Within PBEsol, substitutional P on the Si site (site 2 of 8) in Ge2Si4Sn (C2) (1 in 16) is found to have a ΔE_sub of 0.35 eV.
Mg4SSe2SnTe2 (Pm) was studied in HSE06 (remark: doubtful: it includes the strain energy of another functional's geometry), where its Mg4SnS3Te2–Mg4SnSe3Te2 mixing energy (R3m endmembers as reference) equals 4.118 meV/atom.
The (11-20) face of CuPt-ordered AsIn2P (R3m) (8.5 Å film) was studied in r²SCAN, where its γ_surf equals 0.62 J m-2.
Within PET-MAD-S 1.6 (machine-learned potential), Bi3Ge2SbTe8 (Cm) (remark: doubtful: it includes the strain energy of another functional's geometry) is found to have a formation energy of -0.17 eV/atom.